Calculated properties

Within r2SCAN+rVV10, an O atom (in C12H10Co2O6; bonded to C, and to Zr of the surface; O-C 1.15 Å, O-surface Zr 2.55 Å) of reacted dicobalt hexacarbonyl tert-butylacetylene (rearranged) on clean (-111)-oriented monoclinic ZrO2 surface (coverage 0.75 per nm²) (remark: other products may be lower) is found to have a height h above the top non-H atom of the adsorbate-free slab of 1.1 angstrom.
HI adsorbed on Pt(111) was studied in detailed balance with unit sticking on optB88-vdW//rev-vdW-DF2 (remark: the same calculation in rev-vdW-DF2 missed its lab check on binding energies; some starts fell apart, so it may be short-lived), where its lg(k_des/s⁻¹) at T = 200 °C equals 7.3, its lg(k_des/s⁻¹) at T = 300 °C equals 8.5 and its lg(k_des/s⁻¹) at T = 400 °C equals 9.3.
the aqueous-phase H3PO4 attack that cleaves the Ti–O bond of the Ti-silicate model cluster Ti(OSiH3)2(OH)-OSiH3 (3 further explicit waters, etchant at 1 mol/L, an alternative to the lowest path found, a path on which the metal first binds the new group) was studied in ωB97M-V/SMD//B3LYP-D4 (remark: this method missed its lab check; rough, as a constrained structure stands in for a saddle; the metal has fewer neighbors than in many solids, so may react far more easily than its film; the metal may hold too few waters; ωB97M-V's barriers on metals are below measured ones; forms with a further bridge, which can be much lower, were left out), where its Gibbs energy of activation at 25 °C taken as the largest increase from the reactants or any preceding minimum equals 53.0 kJ mol⁻¹.
The band of the antisymmetric stretch of H bonded to Ge and Si (one mode per cell) at the reacting site after the step Ge2H6(g) → Ge2H5* + H* (at the two atoms of one dimer (bare Si and bare Ge)) on clean Si(001)-2×1 (2.4 nm² cell) was studied in PBEsol (remark: not checked against measurements; the product may have lower forms; rough, from few k-points), where its IR band intensity per simulation cell (sum over both field directions parallel to the surface) equals 1200 km/mol.
A recoiling B atom in BN (F-43m) (bonded to 4 N, 184-atom cell at 0 K, kicked along [-1 0.15 0.55], 46° from pointing at a bonded neighbour, on a line that passes 0.7 Å from the N atom 2.9 Å ahead, one trajectory after a recoil of 97.2 eV) was studied in r2SCAN molecular dynamics, where its distance of the primary knock-on atom (PKA) from its initial position at 258.46 fs equals 2.53 angstrom.
Within r²SCAN, a defect pair of an yttrium dopant on an aluminum site and a nitrogen dopant on an oxygen site (Y_Al–N_O) in corundum (aluminum(III) oxide) (charge +1) (remark: such values missed their lab check) is found to have an initial-state ΔBE(O 1s) vs. defect-free crystal (single atom at r = 3.9 Å from defect center) of 0.59 eV, an initial-state ΔE_B(O 1s), defective minus perfect crystal, for a single atom 4.1 Å from the defect centre (lower signed value of 2 site types there) of 0.52 eV, an initial-state chemical shift of the oxygen 1s binding energy, referenced to the perfect lattice, for the atom with the higher value of 2 distinct kinds lying 4.1 Å from the centre of the defect of 0.84 eV and an initial-state ΔBE(O 1s) vs. defect-free crystal (single atom at r = 5.0 Å from defect center) of 0.57 eV.
Within DD-PBE0 on HSE06 geometries, a defect pair of an yttrium dopant on a hafnium site and a tantalum dopant on a hafnium site (Y_Hf–Ta_Hf) in monoclinic hafnium(IV) oxide (charge +1, spin 1/2, about C1 symmetry, nucleus: Hf with 7 O at 2.03 to 2.29 Å, 2.14 Å from the atom with the most spin) is found to have a ∫(ρ↑ − ρ↓) dV over the atom's Voronoi cell of -0.013 electrons.
A Ga atom (with a share of the trapped electrons; neighbours O at 1.85, 1.87 and 1.91 Å; nearest metal In at 2.68 Å; 3.06 Å from the defect) at an O vacancy holding one H (charge -1; as H on metal; the missing O was bonded to 1 In, 2 Ga and 1 Zn; nearest metals Zn at 1.9 Å, Ga at 1.9 Å, In at 2.5 Å, Ga at 2.9 Å and Ga at 3.1 Å) in amorphous InGaZnO4 was studied in r²SCAN (remark: such values missed their lab check; a learned potential made the glass; it may ionize in a larger cell; metals trap two of the electrons, and in HSE06 such forms are almost never as stable as charge +1; includes a lasting rearrangement of the glass; the sign means little, as η is near 1), where its nuclear quadrupole coupling constant C_Q of ⁷¹Ga equals 16.5 MHz and its EFG tensor asymmetry equals 0.81.